Simulation summary

With HSE06, we obtain for Pb$_{\mathrm{Al}}$ in Ga$_7$AlAs$_8$ (gallium aluminum arsenide) (space group #216) (ordered alloy) a distance from the Pb atom to its nearest neighbour, As (charge +1) of 2.64 Å, a displacement of the Pb atom from the lattice site (charge +1) of 0.05 Å, a distance from the Pb atom to its nearest neighbour, As (charge 0) of 2.70 Å and a displacement of the Pb atom from the lattice site (charge 0) of 0.01 Å.